Simulation summary

PBEsol predicts that Cu2CdSnO4 [C2/m] has a minimum first-shell coordination distance d_min of Sn of 2.048 Å and a maximum first-shell bond length around tin of 2.127 Å.

PBE predicts that Ga2Al2SnO8 [C2/m] has a minimum first-shell coordination distance d_min of Sn of 2.055 Å and a maximum first-shell bond length around tin of 2.090 Å.

PBEsol gives SnSi3O8 [C2/m] a minimum first-shell coordination distance d_min of Sn of 2.006 Å and a maximum first-shell bond length around tin of 2.040 Å.

PBE gives SnGeSi2O8 [P2/m] a minimum first-shell coordination distance d_min of Sn of 2.015 Å and a maximum first-shell bond length around tin of 2.106 Å.

PBE+D3(BJ) predicts that TiSn3S8 [Pm] has a minimum first-shell coordination distance d_min of Sn of 2.540 Å and a maximum first-shell bond length around tin of 2.663 Å.

LDA gives SnGeSiN4 [P2_1/m] a minimum first-shell coordination distance d_min of Sn of 1.977 Å and a maximum first-shell bond length around tin of 2.034 Å.

PBE gives SnGe2STe2 [Cm] a minimum first-shell coordination distance d_min of Sn of 2.755 Å and a maximum first-shell bond length around tin of 3.369 Å.

PBEsol gives Ag5CuSn2 [Pm] a minimum first-shell coordination distance d_min of Sn of 2.821 Å and a maximum first-shell bond length around tin of 3.018 Å.

PBE gives Sn2CSiO8 [C2] a minimum first-shell coordination distance d_min of Sn of 1.962 Å and a maximum first-shell bond length around tin of 2.016 Å.

PBE predicts that Sn2Ge3SiN8 [Pm] has a minimum first-shell coordination distance d_min of Sn of 1.991 Å and a maximum first-shell bond length around tin of 2.110 Å.

rev-vdW-DF2 predicts that SnPtSe4 [P2/c] has a minimum first-shell coordination distance d_min of Sn of 2.724 Å and a maximum first-shell bond length around tin of 2.757 Å.

r2SCAN gives Ag3Zn3Sn2 [Pm] ((010)-plane biaxial strain: +1%) (remark: doubtful: the cell may not be fully relaxed) a minimum first-shell coordination distance d_min of Sn of 2.915 Å and a maximum first-shell bond length around tin of 3.306 Å.